Calculated properties

Q: What does r2SCAN+rVV10 give for acetylacetone (enol) adsorbed on diamond(111), with one H on each top C atom (adsorbed as the whole molecule, 1.14 per square nanometre) (remark: not checked against measurements)?
A: The E_ads (negative for stable adsorption) is -0.52 eV.

Task: estimate the r2SCAN+rVV10 result for SiH(NMe2)3 adsorbed on fluorinated anatase TiO2(101), with 5.2 terminal F and 5.2 bridging F per nm² (adsorbed as the whole molecule, 0.86 per square nanometre) (remark: not checked against measurements; the gap nearly closes, so it's sensitive to the cell and method; at best metastable, as a reacted form is lower in r2SCAN+rVV10).
Answer: E_ads (negative for stable adsorption) -1.07 eV

Task: estimate the r2SCAN+rVV10//rev-vdW-DF2 result for SiH2I2 adsorbed on Co/Si-terminated CoSi(100) precovered with 3.2 Me-amd per nm² (1.56 nm² cell, Me-amd: N,N'-dimethylacetamidinate) (remark: the same calculation in rev-vdW-DF2 missed its lab check on clean surfaces; it may split as it lands; the layer has a lower arrangement that the search missed; the slab's lower magnetic state isn't used).
Answer: adsorption energy (negative values indicate binding) -0.62 eV

Q: What does RPBE//rev-vdW-DF2 give for NH3 on ruthenium(10-15) with a chd precoverage of 1.2 per nm² (1.69 nm² cell, chd: 1,3-cyclohexadiene) (remark: the same calculation in rev-vdW-DF2 missed its lab check on clean surfaces)?
A: The adsorption energy (negative values indicate binding) is -0.62 eV.

Task: estimate the rev-vdW-DF2 result for HI adsorbed on the Cl-precovered (4.8 nm⁻²), Si-terminated (112) surface of tetragonal WSi2 (slab cell with a surface area of 1.24 nm²) (remark: this method missed its lab check on clean surfaces).
Answer: adsorption energy (negative values indicate binding) -0.18 eV

Task: estimate the r2SCAN+rVV10 result for acetylacetone (enol) adsorbed on α-cristobalite SiO2(101) with 4.9 Cl per nm² (adsorbed as the whole molecule, 0.61 per square nanometre) (remark: not checked against measurements).
Answer: E_ads (negative for stable adsorption) -0.48 eV

Task: estimate the RPBE//rev-vdW-DF2 result for HCl adsorbed on Si-terminated Mo3Si(110) precovered with 8.9 C per nm² (slab cell with a surface area of 1.35 nm²) (remark: the same calculation in rev-vdW-DF2 missed its lab check on clean surfaces; the surface itself rearranges; may include a further rebuilding of the surface).
Answer: adsorption energy (negative values indicate binding) 0.04 eV and ΔE_ads relative to the clean surface (positive = weaker adsorption) -0.08 eV

Q: What does RPBE//rev-vdW-DF2 give for SiHCl3* on Si-terminated CoSi2(111) at a preadsorbed EtCp coverage of 3.4 nm⁻² (slab cell with a surface area of 1.49 nm²) (remark: the same calculation in rev-vdW-DF2 missed its lab check on clean surfaces; the layer has a lower arrangement that the search missed)?
A: The adsorption energy (negative values indicate binding) is 0.27 eV.

Task: estimate the rev-vdW-DF2//r2SCAN+rVV10 result for SiH3(NMe2) adsorbed on Ge(111), with one Cl on each top Ge atom (coverage 0.80 per nm², intact) (remark: not checked against measurements).
Answer: E_ads (negative for stable adsorption) -0.38 eV

Q: What does rev-vdW-DF2 give for atomic Cl adsorbed on Ru/Si-terminated CsCl-type RuSi(110) precovered with 3.1 Cl per nm² (slab cell with a surface area of 0.97 nm²) (remark: this method missed its lab check on clean surfaces)?
A: The adsorption energy (negative values indicate binding) is -3.20 eV and the ΔE_ads relative to the clean surface (positive = weaker adsorption) is -0.16 eV.

Q: What does r2SCAN+rVV10//rev-vdW-DF2 give for Al(CH3CH(CH2)CH3)2Cl adsorbed on Al/Cu-terminated θ-CuAl2(101) (remark: the same calculation in rev-vdW-DF2 missed its lab check)?
A: The adsorption energy (negative values indicate binding) is -1.74 eV and the formation energy (reference phases: Al(s), CH4(g), HCl(g), H2(g)) is 2.88 eV.

Task: estimate the r2SCAN+rVV10 result for ClF3 on 2×1-reconstructed Si0.5Ge0.5(100) with both atoms of each dimer capped by one Cl (adsorbed as the whole molecule, 0.82 per square nanometre) (remark: not checked against measurements; one random arrangement of the alloy; at best metastable, as a reacted form is lower in r2SCAN+rVV10).
Answer: E_ads (negative for stable adsorption) -0.48 eV

Task: estimate the RPBE//rev-vdW-DF2 result for HCl adsorbed on Si-terminated NiSi2(111) precovered with 5.2 Cl per nm² (1.15 nm² cell) (remark: the same calculation in rev-vdW-DF2 missed its lab check on clean surfaces).
Answer: adsorption energy (negative values indicate binding) 0.03 eV and ΔE_ads relative to the clean surface (positive = weaker adsorption) 0.01 eV

Task: estimate the rev-vdW-DF2 result for InMe3 adsorbed on Cu(100), with half a layer of Cl in fourfold hollows (c(2×2)) (adsorbed as the whole molecule, 0.99 per square nanometre) (remark: not checked against measurements).
Answer: E_ads (negative for stable adsorption) -0.45 eV

Task: estimate the rev-vdW-DF2 result for Al(N(CH3)2)3 adsorbed on Al/Sc-terminated Al3Sc(111) precovered with 6.9 Cl per nm² (slab cell with a surface area of 2.03 nm²) (remark: this method missed its lab check on clean surfaces; the layer rearranges into a higher form than its reference, and a lower one may exist).
Answer: adsorption energy (negative values indicate binding) -1.15 eV and ΔE_ads relative to the clean surface (positive = weaker adsorption) 0.88 eV

Task: estimate the rev-vdW-DF2 result for atomic Cl adsorbed on Ni/Si-terminated NiSi(111) precovered with 2.6 PF3 per nm² (1.16 nm² cell) (remark: this method missed its lab check on clean surfaces).
Answer: adsorption energy (negative values indicate binding) -3.91 eV and ΔE_ads relative to the clean surface (positive = weaker adsorption) -0.08 eV

Q: What does HSE06-D3//r2SCAN+rVV10 give for SF4/m-HfO2(-111) (clean surface) (adsorbed as the whole molecule, 0.76 per square nanometre) (remark: not checked against measurements; at best metastable, as a reacted form is lower in r2SCAN+rVV10)?
A: The E_ads (negative for stable adsorption) is -0.80 eV.

Q: What does rev-vdW-DF2//r2SCAN+rVV10 give for MoO2Cl2 on GaAs(110) with every top Ga capped by one OH and every top As capped by one H (adsorbed as the whole molecule, 0.74 per square nanometre) (remark: not checked against measurements; the surface is metastable, as it has a lower form; at best metastable, as a reacted form is lower in r2SCAN+rVV10)?
A: The E_ads (negative for stable adsorption) is -1.10 eV.

Q: What does rev-vdW-DF2 give for O3 adsorbed on Ir(111) precovered with 1.9 hfac per nm² (1.61 nm² cell, hfac: hexafluoroacetylacetonate) (remark: this method missed its lab check on clean surfaces; the layer rearranges into a higher form than its reference, and a lower one may exist; an adsorbed state may be short-lived; it may split as it lands)?
A: The adsorption energy (negative values indicate binding) is -2.51 eV.

Task: estimate the rev-vdW-DF2//r2SCAN+rVV10 result for MoCl5 adsorbate on a clean In0.5Ga0.5As(110) substrate (adsorbed as the whole molecule, 0.69 per square nanometre) (remark: the same calculation in r2SCAN+rVV10 missed its lab check; partly dissociated, with a bond stretched by over 18%; the alloy is an ordered stand-in).
Answer: E_ads (negative for stable adsorption) -1.61 eV

Task: estimate the r2SCAN+rVV10//rev-vdW-DF2 result for atomic I adsorbed on Si-terminated NbSi2(10-12) precovered with 9.8 Si per nm² (1.53 nm² cell) (remark: the same calculation in rev-vdW-DF2 missed its lab check on clean surfaces).
Answer: adsorption energy (negative values indicate binding) -2.71 eV and ΔE_ads relative to the clean surface (positive = weaker adsorption) 0.18 eV

Q: What does HSE06-D3//r2SCAN+rVV10 give for octafluorocyclobutane adsorbed on hydroxylated bixbyite In2O3(111), with 3.4 bridging OH per nm² (adsorbed as the whole molecule, 0.56 per square nanometre) (remark: not checked against measurements)?
A: The E_ads (negative for stable adsorption) is -0.42 eV.

Q: What does r2SCAN+rVV10 give for SiMe3(NMe2) adsorbed on hydroxylated MgO(111), with 13.1 bridging OH per nm² (adsorbed as the whole molecule, 1.09 per square nanometre) (remark: not checked against measurements)?
A: The E_ads (negative for stable adsorption) is -0.64 eV.

Task: estimate the HSE06-D3//r2SCAN+rVV10 result for pyridine adsorbed on 4H-SiC(000-1), with one H on each top C atom (coverage 1.02 per nm², intact) (remark: not checked against measurements).
Answer: E_ads (negative for stable adsorption) -0.51 eV

Q: What does rev-vdW-DF2 give for CH3 adsorbed on the Cl-precovered (8.1 nm⁻²), Si-terminated (112) surface of tetragonal MoSi2 (slab cell with a surface area of 1.24 nm²) (remark: this method missed its lab check on clean surfaces; the surface itself rearranges; the layer rearranges into a higher form than its reference, and a lower one may exist; the layer has a lower arrangement that the search missed; may include a further rebuilding of the surface)?
A: The adsorption energy (negative values indicate binding) is -1.84 eV and the ΔE_ads relative to the clean surface (positive = weaker adsorption) is 1.00 eV.

Q: What does rev-vdW-DF2 give for Ta(CH3)3Cl2 adsorbed on Al-terminated Al3Ta(110) precovered with 7.2 Cl per nm² (slab cell with a surface area of 1.4 nm²) (remark: this method missed its lab check on clean surfaces; the surface itself rearranges; the layer rearranges into a lower form than its reference; the layer has a lower arrangement that the search missed; may include a further rebuilding of the surface)?
A: The adsorption energy (negative values indicate binding) is -0.78 eV and the ΔE_ads relative to the clean surface (positive = weaker adsorption) is -0.22 eV.

Q: What does rev-vdW-DF2 give for RhCl3 adsorbed on the C2H5-precovered (4.9 nm⁻²), Al/Rh-terminated RhAl(110) surface (slab cell with a surface area of 1.01 nm²) (remark: this method missed its lab check on clean surfaces)?
A: The adsorption energy (negative values indicate binding) is -3.36 eV.

Task: estimate the rev-vdW-DF2//r2SCAN+rVV10 result for MoO2Cl2 on the rutile GeO2 (110) surface, bare (adsorbed as the whole molecule, 0.93 per square nanometre) (remark: not checked against measurements; depends on the slab's thickness).
Answer: E_ads (negative for stable adsorption) -1.30 eV

Q: What does optB88-vdW//rev-vdW-DF2 give for the Si-terminated HfSi(210) slab with SiCl2I2 adsorbed (bulk axes b < c < a) (remark: the same calculation in rev-vdW-DF2 missed its lab check; a pose with a barely broken bond is lower; some starts fell apart, so it may be short-lived)?
A: The adsorption energy (negative values indicate binding) is -2.41 eV and the formation energy w.r.t. HCl(g) + SiH4(g) + HI(g) + H2(g) is -5.36 eV.

Task: estimate the r2SCAN+rVV10//rev-vdW-DF2 result for Rh(EtCp)(CO)2 adsorbed on Rh(111) precovered with 1.3 (EtCp) per nm² (1.57 nm² cell) (remark: the same calculation in rev-vdW-DF2 missed its lab check on clean surfaces; the slab's lower magnetic state isn't used).
Answer: adsorption energy (negative values indicate binding) -3.97 eV

Task: estimate the vdW-DF2 result for SiH2Cl2 on an otherwise clean Ag(111) surface (adsorbed as the whole molecule, 0.87 per square nanometre) (remark: the same calculation in r2SCAN+rVV10 missed its lab check).
Answer: E_ads (negative for stable adsorption) -0.31 eV

Q: What does rev-vdW-DF2 give for CH3OH on Mo(110) in the presence of preadsorbed acac (2.3 ligands/nm²) (1.75 nm² cell, acac: acetylacetonate) (remark: this method missed its lab check on clean surfaces; the layer has a lower arrangement that the search missed)?
A: The adsorption energy (negative values indicate binding) is -0.86 eV.